Simulation summary

We ran PET-OMat-S (machine-learned potential) on V₂Mn₃CoSi₂ in R3m (remark: without LO-TO splitting) and found that its highest optical phonon frequency at Γ is 365 1/cm.
We ran PBEsol on HfTa₂Ge₂ in P4/mbm and found that its density of electronic states g(E) within roughly 0.4 eV on either side of the Fermi level is 0.346 states/eV per atom.
We ran LDA on neutral H in an interstitial position (Hᵢ) in HgZn₇S₈ in Cm (32-atom host supercell, chemical potentials taken from the elemental phases) (remark: doubtful: it includes the strain energy of another functional's geometry) and found that its defect formation energy is 1.4 eV.
We ran r2SCAN on a neutral In-on-As antisite (In_As) (next to 1 Ga and 3 In) in In₃Ga₄P₄As₃ in R3m (42-atom host supercell, chemical potentials taken from the elemental phases) and found that its defect formation energy is 2.4 eV.
When Na on the Mg site (Na_Mg) in Mg₂ZrO₄ in I4₁/amd (1/8 substitution) is calculated with r²SCAN+D3(BJ)-ATM (remark: doubtful: it includes the strain energy of another functional's geometry), the substitution energy E_sub is 5.0 eV.
We ran LDA on Hg substituting for In in LaNi2In in Pmma (1 in 8) and found that its density of electronic states g(E) within roughly 0.4 eV on either side of the Fermi level is 0.696 states/eV per atom.
We ran SCAN+rVV10 on Ru₆Pt in R3̄m and found that its density of electronic states g(E) within roughly 0.2 eV on either side of the Fermi level is 1.047 states/eV per atom.
When Be₂MgZnGe₄N₈ in Pm is calculated with PBE0, the calculated VBM–CBM gap is 3.8 eV.
When Te on the P site (Te_P) in NiAs-type aluminium phosphide in P6₃/mmc (1/18 substitution) is calculated with HSE06 (remark: doubtful: it includes the strain energy of another functional's geometry), the substitution energy E_sub is 0.3 eV.
We ran PBEsol on SrPt₃Ga₂ in P6/mmm and found that its density of electronic states g(E) within roughly 0.4 eV on either side of the Fermi level is 0.295 states/eV per atom.
When Al₅PSb₄ in Cm is calculated with HSE06, the calculated widest gap in the density of states around E_F is 1.345 eV and the calculated gap between the highest occupied and lowest unoccupied levels is 1.345 eV.
We ran HSE06 on a (110)-oriented Zr₂PdGa surface in P4/mmm (d_slab = 8.5 Å) and found that its calculated VBM–CBM gap is 0.0 eV.